With DFT-HSE06, we obtain for the (11-20) surface of ZnSnN2 (space group R3m) (6.8 Å film) an E_vac − E_CBM of 5.0 eV.
Calculations on a neutral Sr vacancy (6-fold site) in alpha-Sr3P2O8 (space group R-3m) (52-atom cell) with DFT-PBE yield a mean outward NN displacement Δr around the defect of 0.077 Å and a maximum atomic displacement in the host lattice of 0.111 Å.
Calculations on a (001)-oriented slab of lithium iodide (LiI) (about 15 Å thick, with Na for the outermost Li) with DFT-PBEsol yield a mean distance to the closest neighbouring atom of 2.947 Å, a thickness d from the bottommost to the topmost atom of 12.31 Å and a nearest-neighbor distance between a substituted site and the rest of the film of 2.961 Å.
With r2SCAN+SOC, we obtain for the (11-20) surface of TaNbC2 (space group R-3m) (9.4 Å film) (remark: doubtful) a DOS within ~0.2 eV of E_F of 0.336 states/eV per atom.